DFT results

| Crystal | System | Method | Result |
|---|---|---|---|
| the transition state of the gas-phase protolysis RhF6 + HCOOH → Rh(HCOO)F5 + HF | quartet path, step 1 of 3 | ωB97X-D3(BJ) | H–F distance (bond formed in the reaction) 2.09 angstrom; H-F Mayer bond order (bond formed by the reaction) 0.02 |
| first-order saddle point on the gas-phase protolysis pathway from RhF5I + HI to RhF4I2 + HF | quartet path | ωB97X-D3(BJ) | bond-forming H···F distance 1.51 angstrom; Mayer's bond order for the nascent hydrogen-fluorine bond 0.15 |
| product complex for the gas-phase protonolysis reaction RuHF4 + H2 → RuH2F3 + HF | quartet | ωB97X-V | H–F distance (bond formed in the reaction) 0.94 angstrom; H-F Mayer bond order (bond formed by the reaction) 0.90 |